First-principles data

r²SCAN+rVV10 predicts that Ca4Sb2S in I-42d has a ΔHf of -1.51 eV/atom.
r²SCAN+rVV10 predicts that HfSc4N4 in R-3m has a ΔHf of -1.98 eV/atom.
r²SCAN gives Os2Zr4N in Fd-3m a ΔHf of -0.92 eV/atom.
r²SCAN gives CdK4P2 in R-3m a ΔHf of -0.47 eV/atom.
r²SCAN predicts that W4Cr5 in I4/mmm has a ΔHf of 0.16 eV/atom.
HSE06 predicts that AgGeSiP3 in Cc has a ΔHf of -0.08 eV/atom.
r²SCAN+rVV10 gives scandium pyrogermanate in P-1 (NSP calculation) a ΔHf of -2.75 eV/atom.
r²SCAN predicts that AlPtU in P-62m has a ΔHf of -0.88 eV/atom.
r²SCAN predicts that WAu2O4 in P-1 has a ΔHf of -1.21 eV/atom.
r²SCAN predicts that AlHf3N in Cmcm has a ΔHf of -1.05 eV/atom.
r²SCAN+rVV10 gives La9Sb5O5 in P4/n a ΔHf of -2.49 eV/atom.
r²SCAN predicts that AuPt3 in R-3m has a ΔHf of 0.03 eV/atom.
HSEsol gives Sn3PbTe4 in Pm-3m a ΔHf of -0.31 eV/atom.
r²SCAN gives MgAg2GeO4 in I-4 a ΔHf of -1.48 eV/atom.
HSE06 gives CuSbS3 in P2_1/c a ΔHf of -0.18 eV/atom.
HSE06+D3 gives In8CdMg7Se16S4 in P3m1 a ΔHf of -0.98 eV/atom.
r²SCAN+U predicts that BiCoO5P in P2_1/c has a ΔHf of -1.97 eV/atom.
r²SCAN predicts that ZrAl2Ge in I4/mmm has a ΔHf of -0.47 eV/atom.
r²SCAN+U predicts that CaMgFe2Ti2P6O24 in R3 has a ΔHf of -2.69 eV/atom.
r²SCAN gives AcNbO4 in Cmc21 a ΔHf of -3.42 eV/atom.
r²SCANh predicts that Sr24Ti7O40C in I-4m2 has a ΔHf of -3.12 eV/atom.
r²SCAN+U gives RuHf7Cr8F48 in P-1 a ΔHf of -3.39 eV/atom.
r²SCAN+rVV10 predicts that scandium tellurate in P321 has a ΔHf of -2.76 eV/atom.
r²SCAN gives Zr4Zn2O in Fd-3m a ΔHf of -1.05 eV/atom.
HSE06 gives Na2CS3 in C2/c a ΔHf of -0.52 eV/atom.
r²SCAN gives MnPt5Ga in P4/mmm a ΔHf of -0.47 eV/atom.
r²SCAN predicts that GaV4GeC2 in P-6m2 has a ΔHf of -0.56 eV/atom.
r²SCAN+U gives spinel manganese ferrite a ΔHf of -1.83 eV/atom. As measured, it has a formation enthalpy of -292.8 kcal/mol (spinel, 298 K, galvanic cell EMF).
r²SCAN predicts that Sn2PdCs6 in R-3m (NSP calculation) has a ΔHf of -0.13 eV/atom.
HSE06 predicts that orthorhombic lutetium tungstate has a ΔHf of -2.69 eV/atom.
r²SCAN+rVV10 gives CsSbSe2 in P2_1/c a ΔHf of -0.85 eV/atom.
r²SCAN+rVV10 predicts that Y2SbSe in R-3m has a ΔHf of -1.73 eV/atom.